PBE run on MgNiO2 (space group No. 164) (remark: doubtful) finished: formation enthalpy = -1.62 eV per atom
PBE+U run on Cs2KMn2F9 (space group No. 194) finished: formation enthalpy = -2.88 eV per atom
PBEsol run on CSiO4 (space group No. 4) finished: formation enthalpy = -1.88 eV per atom
SevenNet-l3i5 (machine-learned potential) run on ScY2AlO6 (space group No. 146) finished: formation enthalpy = -3.31 eV per atom
rSCAN run on AuGaNI (space group R3m) (remark: doubtful: it includes the strain energy of another functional's geometry) finished: formation enthalpy = 0.18 eV per atom
MACE-MPA-0 (machine-learned potential) run on YLuO3 (space group R-3c) finished: formation enthalpy = -3.62 eV per atom
PBEsol run on Eu3O2S (space group No. 164) finished: formation enthalpy = -2.67 eV per atom
PET-MAD-S 1.6 (machine-learned potential) run on CuBiH4 (space group No. 166) finished: formation enthalpy = 0.60 eV per atom
MACE-MPA-0 (machine-learned potential) run on rock-salt mercury(II) telluride (space group No. 225), P3121 before optimization (remark: doubtful: the cell's symmetry or starting geometry may have kept it from a lower structure) finished: formation enthalpy = -0.04 eV per atom [lab value: HgTe (F-43m): formation enthalpy = -33.9 kJ/mol (298 K)]
LDA run on NbMo2VS8 (space group No. 187) (remark: doubtful: it includes the strain energy of another functional's geometry) finished: formation enthalpy = -1.30 eV per atom
PBEsol run on IrPdGe2 (space group No. 4) finished: formation enthalpy = -0.28 eV per atom
PBE run on La2NiGaSb4 (space group P-4m2) finished: formation enthalpy = -0.67 eV per atom
LAK run on MoSn2S3Se3 (space group No. 156) (remark: doubtful: it includes the strain energy of another functional's geometry) finished: formation enthalpy = -0.38 eV per atom
optB88-vdW run on CuMg (space group No. 221) finished: formation enthalpy = -0.13 eV per atom
MACE-MPA-0 (machine-learned potential) run on CrTi2N3 (space group P-3m1) finished: formation enthalpy = -1.34 eV per atom
PBE run on Ti3VCo8 (space group No. 160) finished: formation enthalpy = -0.23 eV per atom
LDA run on CoNi2Al3 (space group P2/m) (remark: doubtful: it includes the strain energy of another functional's geometry) finished: formation enthalpy = -0.65 eV per atom
PET-OMat-S (machine-learned potential) run on Ir6Li6Zn2SnGe (space group No. 42) finished: formation enthalpy = -0.26 eV per atom
PET-OMat-S (machine-learned potential) run on Au5HCl4 (space group No. 139) (remark: doubtful: it includes the strain energy of another functional's geometry) finished: formation enthalpy = -0.13 eV per atom
WC run on Bi2TiMoO8 (space group C2) (remark: doubtful: it includes the strain energy of another functional's geometry) finished: formation enthalpy = -1.99 eV per atom
rev-vdW-DF2 run on WMnP2Br2 (space group P-6m2) finished: formation enthalpy = -0.32 eV per atom
MACE-MPA-0 (machine-learned potential) run on KLiH2O2 (space group No. 115) (remark: doubtful: it relaxed to a cell whose proportions differ from the given one's by over 8%) finished: formation enthalpy = -1.34 eV per atom
MACE-MPA-0 (machine-learned potential) run on AlScTa2O8 (space group I-4) finished: formation enthalpy = -3.15 eV per atom
MS2 run on ZrTi2SnO8 (space group Imm2) (remark: doubtful: it includes the strain energy of another functional's geometry) finished: formation enthalpy = -2.85 eV per atom